Simulation summary

At the r2SCAN+rVV10 with HSE06 band edges level, Se vacancy in δ-GaSe (P63mc) (site 2b at 1/3 2/3 0.61, in the growth that favours it most) shows a defect formation energy ΔH_D,q (q = 0, E_F = E_V) of 1.69 eV, a defect formation energy ΔH_D,q (q = -1, E_F = E_V) of 2.73 eV and a defect formation energy ΔH_D,q (q = -2, E_F = E_V) of 3.99 eV.